Computed values

Hg3GaOF7 (P3m1) by r2SCAN+D4 -> density 7.42 g/cm³, energy above competing phases 105 meV/atom
SrHF (F-43m) by r2SCAN+rVV10 -> volume 16.1 Å³ per atom